DFT results

According to RPBE on rescaled r2SCAN geometries, B trapped at a vacancy of Si in TiSi2 in Fddd (B next to 3 Si and 3 Ti, including the vacancy's formation, B taken from α-rhombohedral B, removed Si referred to the pure element) (remark: not checked against measurements) has a solution energy (without zero-point energy) of 1.84 eV.